First-principles data

[PBE+D3(BJ)] trigonal Se, +1.6% biaxial strain in (10-10), no Poisson relaxation: shortest Se–neighbor distance in the first coordination shell = 2.445 Å, longest center-to-vertex distance in the Se coordination polyhedron = 2.449 Å
[DFT-PBEsol] Hf2Sn2S7Se [Cm]: shortest Se–neighbor distance in the first coordination shell = 2.669 Å, longest center-to-vertex distance in the Se coordination polyhedron = 2.709 Å
[DFT-PBE] Hg3Zn5Se8 [Pm]: shortest Se–neighbor distance in the first coordination shell = 2.469 Å, longest center-to-vertex distance in the Se coordination polyhedron = 2.693 Å
[PBE+D3(BJ)] SnSSe [C2/m]: shortest Se–neighbor distance in the first coordination shell = 2.702 Å, longest center-to-vertex distance in the Se coordination polyhedron = 2.704 Å